compound, symmetry, theory, mean atomic volume [Å³/atom]
Zr2TiPt4Si4, Immm, PBEsol, 15.8